Simulation summary

* BaLa$_{2}$Hf$_{6}$N$_{9}$ (No. 12): DFT-r2SCAN cell volume per atom 13.7 Å3/atom
* MgRh$_{3}$Ge$_{2}$(001) surface (No. 62): DFT-r2SCAN surface energy σ 1.16 J/m2
* KPd$_{5}$ (No. 191): DFT-r2SCAN magnetization M 0.00 Bohr magnetons per atom
* Rb4Ta5W10N20 (Amm2): DFT-r2SCAN formation enthalpy -0.73 eV atom⁻¹